First-principles data

Calculations on a Si dangling bond (backed by two Si and one Ge) with N in place of the Si near the interface of HfO2/SiO2 on Si0.75Ge0.25(001) strained to Si (interface 1 (upper (001) face of Si₀.₇₅Ge₀.₂₅ under SiO₂), 0.5 Å into Si₀.₇₅Ge₀.₂₅) with TASK (remark: one site in one model; one charge is only metastable; the same calculation in HSE06 missed its lab check) yield an E(-1/-2) − EV, with EV of Si₀.₇₅Ge₀.₂₅ of 0.85 eV. Calculations on trimethoxy(propyl)silane adsorbed on Cu₂O(100) model of the Cu native oxide, with 5.6 bridging OH sites per nm² (10 Pa gas pressure, 1.43 nm² cell) with transition-state theory on HSE06-D3(BJ)//r2SCAN+rVV10 (remark: not checked against measurements) yield a log10(θ) at adsorption-desorption equilibrium for the intact molecule, 250 °C, reactions ignored of -4.6. With HSE06 on r2SCAN geometries, we obtain for a Ga atom (bonded to 4 O at 1.81 to 1.86 Å) in a-InGaZnO (In:Ga:Zn = 1:4:1) (quenched sample no. 1, free of defects) (remark: such values missed their lab check; a learned potential made the glass) a ⁷¹Ga quadrupolar coupling constant C_Q of 18.9 MHz. Calculations on a Zn atom (neighbours O at 1.90, 1.90 and 2.07 Å; nearest metal In at 2.89 Å; 2.14 Å from the defect) at an O vacancy (charge +1; the missing O was bonded to 1 In, 1 Ga and 1 Zn; nearest metals In at 1.5 Å, Zn at 2.1 Å, Zn at 2.8 Å, Ga at 3.2 Å and Ga at 3.4 Å) in a-InGaZnO (In:Ga:Zn = 4:2:3) with r2SCAN (remark: a learned potential made the glass; this form is never the stable one in HSE06) yield a s-channel spin population in the atom's projector augmented-wave sphere of 0.012 electrons, a p spin population ρp inside the atom's PAW sphere of 0.019 electrons and an atomic d spin population ρd within the PAW radius of 0.011 electrons. With PBEsol ΔSCF on r2SCAN+rVV10 geometries, we obtain for a Br atom (bonded to Hf, and to Mo of the surface; one of 2 alike) of intact adsorbed HfBr4 on adsorbate-free Mo (110) facet (coverage 0.89 × 10¹⁴ cm⁻²) (remark: its lab check passed, but had no case like this; partly dissociated, with a bond stretched by over 18%) a Br 3d5/2 core-level binding energy (CLBE, Fermi-level reference, aligned to one measured peak) of 69.53 eV. With RPBE + transition-state theory with r2SCAN vibrations, we obtain for the Cu vacancy on Al-terminated D513 Cu2Al3(0001) (ideal cut) (remark: the same calculation in r2SCAN missed its lab check on pure metals' adatoms; its lowest form is Al vacancy plus Al on Cu's site; a lower path may exist; another, rearranged cut of this plane is lower; this ideal face wouldn't be stable in equilibrium) a common logarithm of the diffusion coefficient of the individual defect in cm²/s at 300 °C of -12.2, a log10(δD_s / cm³ s⁻¹) at 100 °C, stoichiometric crystal of -36.4, a log10(δD_s / cm³ s⁻¹) at 300 °C, stoichiometric crystal of -26.2 and a log10(δD_s / cm³ s⁻¹) at 400 °C, stoichiometric crystal of -23.3. Calculations on the N_O defect in a-In-Ga-Zn-O with a cation ratio of In:Ga:Zn = 2:3:1 (O site, original bond lengths 1.87 Å (Ga), 2.12 Å (In), 2.14 Å (In)) with r2SCAN (remark: a learned potential made the glass; not checked against measurements, and a related check on crystals missed; the RPA puts such levels lower in energy; one site in one model) yield a (+/-) CTL below the CBM of 0.48 eV. Calculations on a Mo atom (in ClMoO2; bonded to 2 O and Cl, and to 2 Ge of the surface) of the adsorbed product of the step MoO2Cl2 → MoO2Cl* + Cl* on bare Ge(100), with buckled dimers (p(2×2)) (coverage 0.78 per nm²) with r2SCAN on r2SCAN+rVV10 geometries (remark: the product may have lower forms; less sure, as electrons probably drifted into a level that the hole pulls down) yield a final-state Bader charge of Mo, including the core-hole charge of 1.52 e and an adsorbate Bader electron gain in the core-hole state (overstates charge transfer) of 0.93. Calculations on the band of the O-H stretch of hydrogen-bonded OH bonded to two Al (the lower in wavenumber of 2 such; one mode per cell) at the reacting site after the step O-H* + O-MoF5* → (O)2MoF4* + HF (earlier: MoF6 binds at O-H and loses F as HF) on (0001)-oriented α-Al₂O₃ with a hydroxylated surface (15.3 bridging OH sites/nm²) (cell area 1.4 nm²) with r2SCAN+rVV10 (remark: not checked against measurements; the product may have lower forms) yield an IR intensity per cell from the dynamic dipole normal to the surface of 48 km/mol. With LAK on r2SCAN geometries, we obtain for a Zn atom (bonded to 4 O; to 3 O without the defect; 2.64 Å from the defect) at an O vacancy (charge +2; the missing O was bonded to 2 In and 1 Zn; nearest metals In at 2.5 Å, In at 2.5 Å, Zn at 2.6 Å, Ga at 2.7 Å and Ga at 3.4 Å) in a-InGaZnO (In:Ga:Zn = 2:1:1) (remark: such values missed their lab check; a learned potential made the glass) an electric quadrupole interaction constant C_Q(⁶⁷Zn) of 22.9 MHz. With r2SCAN, we obtain for wurtzite GaN co-doped with Sr (12.5% of cation sites) and Sn (12.5% of cation sites) (cell and ions relaxed to zero stress, single Ga₃₆Sr₆Sn₆N₄₈ SQS cell) (remark: not checked against measurements) a cell parameter a of 3.328 Å and a cell length c of 5.361 Å. Calculations on nitrogen substituting for oxygen in amorphous In₂O₃ (O site originally coordinated by three In atoms at 2.09, 2.10 and 2.17 Å) with r2SCAN (remark: a learned potential made the glass; not checked against measurements, and a related check on crystals missed; a single hole may be bound too weakly; one site in one model; in a larger cell the conduction band may take its electrons) yield an effective U of the defect of 1.36 eV. Calculations on the reaction Ta-O + H2 → Ta-H + H-O of one molecule with one Ta-O bond in Ta₂O₅ (amorphous) (one bond selected for low TS and product energies, r = 1.98 Å, CN(attacked Ta) = 5 O, CN(leaving O) = 2 Ta, angle at the leaving atom 105°) with r2SCAN+rVV10 (remark: this method missed its lab check on reaction energies; a learned potential made the glass; other bonds change too; the search is unsure in glasses with a metal; reducing the cations instead may be far more favourable; the attacked bond doesn't fully break) yield a reaction free energy ΔG (T = 25 °C, p = 1 bar for each gas) of 0.71 eV, a reaction free energy ΔG (T = 400 °C, p = 1 bar for each gas) of 1.20 eV and a reaction free energy ΔG (T = 900 °C, p = 1 bar for each gas) of 1.85 eV. With HSE06, we obtain for a vacancy of Mo beside O on S's site in free-standing monolayer 2H-MoS2 (remark: such values missed their lab check) an acceptor ionization energy (0/-) of 1.16 eV, a (0/-) CTL below the CBM of 1.06 eV, a defect level ε(0/-1) with respect to the vacuum level of -5.22 eV, a (-/2-) CTL above the VBM of 2.12 eV, a (-/2-) CTL below the CBM of 0.10 eV and a defect level ε(-1/-2) with respect to the vacuum level of -4.26 eV. With scalar-relativistic LDA, we obtain for a free pair of neutral phosphorus and chromium atoms (lowest-lying state found, central collision (b = 0), energy in the centre-of-mass frame) (remark: not checked against measurements) a minimum approach distance at an energy of 1 eV of 1.557 Å, a minimum approach distance at an energy of 3 eV of 1.493 Å, a minimum approach distance at an energy of 10 eV of 1.349 Å, a minimum approach distance at an energy of 30 eV of 1.142 Å, a minimum approach distance at an energy of 100 eV of 0.901 Å and a minimum approach distance at an energy of 300 eV of 0.683 Å. Calculations on the reaction IrHCl(g) + e⁻ → IrCl⁻(g) + H(g) with PBE0-D3(BJ)//ωB97X-D3(BJ) (remark: not checked against measurements; a ground state's spin is unsure) yield a thermochemical threshold at 0 K of 1.01 eV. Calculations on Sn on Ti's site in anatase TiO2 in I41/amd with r2SCAN yield a Bader charge on Sn for defect charge state q = +2 of 2.63 e and a Bader charge on Sn for defect charge state q = 0 of 2.66 e. With r2SCAN+rVV10, we obtain for pseudomorphic V on Rh(100) (2 monolayers) a WF of 3.68 eV, a shortest distance between the first layer and substrate Rh atoms of 2.58 Å, an absolute Hirshfeld spin moment per atom of the top layer of 2.12 μB and a d-band centre of the outermost atomic layer, referenced to the Fermi energy of 0.47 eV. With optB88-vdW//r2SCAN+rVV10, we obtain for methanesulfonic acid adsorbed on bare (111) face of copper (0.88 nm² supercell) (remark: not checked against measurements) an adsorption energy for molecular (undissociated) adsorption, negative if favorable of -0.59 eV. With transition-state theory on r2SCAN+rVV10, we obtain for the reaction H* + H* → H2(g) (recombinative desorption) with one atom from each of two neighbouring top atoms that aren't dimerised (SiH-H and SiH-H) on Si(001)-(2×1):H at an in-plane strain of +3.0% (2.51 nm² surface cell) (remark: this method missed its lab check on barriers; a lower path may exist) a log10 of the rate coefficient for crossing the barrier, in s⁻¹, at 400 °C of -4.5, a log10 of the rate coefficient for crossing the barrier, in s⁻¹, at 600 °C of 0.1, a log10 of the rate coefficient for crossing the barrier, in s⁻¹, at 800 °C of 3.0 and a log10 of the rate coefficient for crossing the barrier, in s⁻¹, at 1000 °C of 5.0. With scalar-relativistic PBE0, we obtain for a free pair of neutral helium and niobium atoms (state: lowest found, energy reference: free atoms) (remark: not checked against measurements) a potential energy of interaction with the atoms 0.7 Å apart of 74.48 eV, a potential energy of interaction with the atoms 0.8 Å apart of 47.18 eV, a potential energy of interaction with the atoms 0.9 Å apart of 30.64 eV, a potential energy of interaction with the atoms 1 Å apart of 19.83 eV, a potential energy of interaction with the atoms 1.1 Å apart of 12.69 eV and a potential energy of interaction with the atoms 1.2 Å apart of 7.974 eV. Calculations on a +2 charged peroxide defect (self-trapped holes) in amorphous indium gallium zinc oxide (In:Ga:Zn = 4:1:1) (on atoms within a few Å of an O site at the top of the valence band, originally bonded to Zn at 2.01 Å, Zn at 2.02 Å, In at 2.13 Å, In at 2.27 Å) with HSE06 (relaxed in HSE06) (remark: a learned potential made the glass; not checked against measurements, and a related check on crystals missed; one site in one model) yield an effective U of the defect of -1.02 eV. With PBEsol on HSE06 geometries, we obtain for O_N-Hᵢ in wurtzite aluminum nitride (charge +1, spin 1/2, about Cs symmetry, nucleus: H with 3 Al at 1.96 to 2.02 Å and 3 N at 2.08 to 2.14 Å, part of the defect and with the most spin) (remark: this charge is never the stable one) a ¹H Fermi contact coupling of 956 MHz, a ¹H anisotropic hyperfine constant b (A∥ = a + 2b) of 2.18 MHz and a spin density integrated over the atom's Voronoi cell of 0.472 electrons. With B2GP-PLYP-D3(BJ)//ωB97X-D3(BJ), we obtain for the gas-phase dissociative electron attachment e⁻ + MoCp(allyl)(CO)2 → MoCp(CO)2⁻ + allyl (remark: not checked against measurements) a thermochemical threshold at 0 K of 1.83 eV. Calculations on the thermal ALD cycle MoO₂Br₂ → purge → Si₂Cl₆ → purge → H₂ → purge for Mo₃Si on the Si-terminated (110) surface of Mo₃Si (doses: 10 Pa for 2 s then 100 Pa for 10 s then 100 Pa for 10 s, with 5 s purges) with a mean-field microkinetic model on optB88-vdW//rev-vdW-DF2 (worse than guessing on published processes) (remark: this model missed its lab check; saturation is unsure, as dense layers rebuild the surface; self-limited growth, off the film's composition, with solid SiO2 favoured) yield a net growth per cycle (GPC) of Mo at 300 °C of 0.22 atoms/nm² and a net growth per cycle (GPC) of Si at 300 °C of 0.12 atoms/nm². With ωB97M-V//ωB97X-D3(BJ), we obtain for the gas-phase dissociative electron attachment e⁻ + BHEt2 → BHEt⁻ + C2H5 (remark: not checked against measurements; a ground state's spin is unsure) a thermochemical threshold at 0 K of 4.15 eV. With r2SCAN, we obtain for polar orthorhombic (Pca21) Hf0.5Zr0.5O2 with Gd on 6.25% of the cation sites and compensating vacancies on 1.56% of the O sites (clamped to the polar phase's (111) plane at +2% biaxial strain, in its own lowest orientation, one quasi-random Hf15Zr15Gd2O63 cell) (remark: not checked against measurements) a min(apc, bpc, cpc) of 5.116 Å, an intermediate axis length of the pseudocubic unit cell of 5.141 Å and a length of the longest pseudocubic cell edge of 5.326 Å. With r2SCAN-D4//ωB97X-D3(BJ), we obtain for the product complex for the gas-phase ligand-exchange reaction TaBr₅ + AlI₃ → TaBr₄I + AlBrI₂ (spin-zero state) (remark: not checked against measurements) a relative enthalpy ΔH at 298 K (isolated reactants taken as zero) of -73.8 kJ mol⁻¹. With PBE0-D3(BJ)//ωB97X-D3(BJ), we obtain for the gas-phase dissociative ionization e⁻ + TiCp(NMe2) → Ti(NMe2)⁺ + Cp + 2 e⁻ (remark: not checked against measurements) a thermochemical threshold at 0 K of 10.15 eV. With HSE06 on r2SCAN geometries, we obtain for an In atom (bonded to 5 O; 3.01 Å from the defect) at interstitial H (charge +1; as a hydroxyl; nearest metals Ga at 2.5 Å, Zn at 2.7 Å, In at 2.9 Å, Ga at 3.0 Å and In at 3.0 Å) in amorphous InGaZnO4 of low density (5.24 g/cm³) (remark: such values missed their lab check, which had only other elements; a learned potential made the glass) a ¹¹⁵In quadrupole coupling C_Q (eQV_zz/h) of -170 MHz. With scalar-relativistic r2SCAN, we obtain for an isolated pair of neutral B and Cu atoms (lowest electronic state found, head-on collision, by centre-of-mass energy) (remark: not checked against measurements) a minimum approach distance at an energy of 1000 eV of 0.3218 Å and a minimum approach distance at an energy of 3000 eV of 0.1982 Å. With HSE06, we obtain for interstitial H near the a-SiO₂/a-InGaZnO₄ interface (model 2) (0.4 Å inside a-SiO₂ from interface 2, coordinated by 1 O (q = +1) or 1 Zn (q = -1)) (remark: one site in one model; one charge is only metastable; the H stays a proton, with its electrons on the stack's own atoms; its depth differs with its charge; this method missed its lab check; includes rebonding) a charge transition level above the a-InGaZnO₄ VBM for 0 → +1, at the fixed geometry of the initial charge state of 1.79 eV, an E_relax after vertical transition (0 → +1) of 2.91 eV and a mass-weighted structural difference between the equilibrium geometries in charge states +1 and 0 of 16.7 amu^½ Å.